compound; system; theory; remark; WF [eV]
ZrNCl; O substituting for N in a sheet, 1 in 8; DFT (PBEsol); doubtful; 4.16